First-principles data

| formula | symmetry | case | functional | average outward displacement of the defect's nearest neighbors [angstrom] | largest atomic shift in the host crystal [angstrom] |
|---|---|---|---|---|---|
| ThCr2Si2-type BaRu2As2 | - | neutral Ru vacancy, supercell size: 25 atoms | GGA-PBE | -0.141 | 0.150 |
| Ga2In3As5 | Cm | neutral Ga vacancy (site 1 of 2), 40-atom cell | r²SCAN | -0.166 | 0.502 |
| Ga4AlAs5 | Imm2 | neutral As vacancy (next to 2 Al and 2 Ga), supercell size: 30 atoms | GGA-PBEsol | -0.298 | 0.343 |
| SnSi2O6 | C2/c | neutral Si vacancy, 36-atom cell | GGA-PBEsol | -0.103 | 0.404 |
| TaNbW2C4 | P3m1 | neutral Nb-on-Ta antisite, 32-atom cell | GGA-PBEsol | 0.007 | 0.043 |
| Hf2W2C3 | R-3m | neutral C vacancy (next to 3 Hf and 3 W), supercell size: 28 atoms | GGA-PBE | 0.035 | 0.105 |
| Mo6SnS8 | R-3 | neutral S vacancy (3-fold site), 30-atom cell | GGA-PBE | 0.027 | 0.102 |
| In2AlP2Sb | P-3m1 | neutral Al vacancy, supercell size: 24 atoms | r²SCAN | 0.126 | 0.126 |